DFT results

crystal  case  theory  remark  shear domain wall energy γ<sub>DW</sub> from the Frenkel-Kontorova model [eV/nm]  tensile-type domain boundary energy (Frenkel-Kontorova) [eV/nm]  width of a tensile domain wall in the Frenkel–Kontorova model [nm]
α-In<sub>2</sub>Se<sub>3</sub>-structured In<sub>2</sub>S<sub>3</sub> bilayer, face to face through the fourfold sides, AcBbA BcCaB → AcBbA CaAbC sliding  out-of-plane pressure of 1 GPa, stacking labeled bottom to top, anions in uppercase  r²SCAN+rVV10  not checked against measurements; a layer's own planes slip at some shifts, so it may keep its form only by symmetry  0.870  1.558  5.32
parallel bilayer of WSi<sub>2</sub>N<sub>4</sub> sliding from AbBcBbA BcCaCcB to AbBcBbA CaAbAaC stacking  under +4% biaxial strain, stacking listed bottom to top, anions in uppercase  optB86b-vdW  not checked against measurements  1.725  2.744  9.87